First-principles data

* FeB-type TiSi (space group Pnma), (110) surface, 7.9 Å film: DFT-HSE06 DOS near EF (about ±0.2 eV) 0.368 states/eV per atom
* ScSbSe3 (space group P2_1/m, monoclinic), free-standing 2D crystal, 1-layer: vdW-DF-C09 EA 4.7 eV